r2SCAN meta-GGA predicts that Ru2HfSi in Fm-3m has a G of 122 GPa and a modulus of elasticity of 314 GPa.
HSE06 hybrid DFT predicts that cubic Ti6Al2O in Fm-3m, #225 has a calculated bandgap of 0.21 eV.
r2SCAN meta-GGA predicts that orthorhombic YbWO4 in Pbcn, #60 has a Wulff-shape surface energy Σγ_hkl A_hkl/ΣA_hkl of 0.74 J/m², a Wulff shape flatness of 1.01, a Wulff shape elongation of 1.01, a sphericity Ψ of the equilibrium particle shape of 0.89 and a formation energy E_f of 5 nm NPs of -2.778 eV/atom.
HSE06+D3 predicts that MgCdGe2N4 in Pc has a calculated bandgap of 3.06 eV.
r2SCAN meta-GGA gives K8Na7RuC16 in Pm a mean atomic volume of 18.5 Å³ per atom.
r2SCAN meta-GGA predicts that the (01-12) surface of Be12CON6 in R-3 has a surface energy γ of 1.01 J/m².
r2SCAN, with faces that a learned potential relaxed and DFT didn't predicts that monoclinic Be2B2O5 in C2/c, #15 has a 5 nm particle formation energy from slabs optimized with a machine learning potential rather than DFT of -2.640 eV/atom.
r2SCAN+rVV10 predicts that orthorhombic CsK3Mg4F12 in Cmcm, #63 has a net spin moment of 0.00 μB per atom.